Computed values

| crystal | space group | theory | remark | mixing enthalpy with respect to P312 LiBaBiCl6 and P312 LiBaBiI6 [meV/atom] |
|---|---|---|---|---|
| LiBaBiI3Cl3 | P1 | HSE06 | doubtful: it includes the strain energy of another functional's geometry | 0.918 |